{"formula": "monoclinic Ag2 Cd1 S3 Se1 Si1", "sg": "Cm, No. 8", "xc": "DFT (PBEsol)", "atomic volume [Å³ per atom]": 22.3}